First-principles data

1. pristine Mo(110), surface Mo atom (bonded to 10 Mo, and to N of the adsorbate; 0.1 Å above the adsorbate-free surface's top heavy atom) beside reacted N2O (split into N2 (on Mo) and O (on Mo)), adsorbed at an areal density of 0.89/nm²: r2SCAN+rVV10 (remark: other products may be lower) shortest bond length Mo-Mo 2.63 Å, longest bond length Mo-Mo 3.21 Å, bond length Mo-N (to the adsorbate) 2.04 Å